Compound; Space group; Functional; Other spins edge below the valence band top [eV]; Other spins edge above the conduction band bottom [eV]
GeVO4; #82; r2SCAN+U; 2.84; 0.84